{"formula": "rutile (TiO2)", "case": "[001] axis strained uniaxially by -0.8%", "xc": "PBE+U", "remark": "doubtful", "conduction-band effective mass [m_e]": 0.89, "measured": "unstrained TiO2 (anatase, I41/amd): electron mass 1 m_e (approximate)"}